First-principles data

Compound	Case	Method	Remark	Marcus barrier for conduction-band electron capture by the +2 charge state [eV]	Marcus barrier for valence-band hole capture by the +1 charge state [eV]
GaN	(Fe_{Ga}–V_{N}) defect complex, net spin 4 μB at charge +2 and 5 μB at charge +1	r2SCAN meta-GGA	from an extrapolated curve; such barriers missed their lab check, and real ones can be far lower	0.63	0.13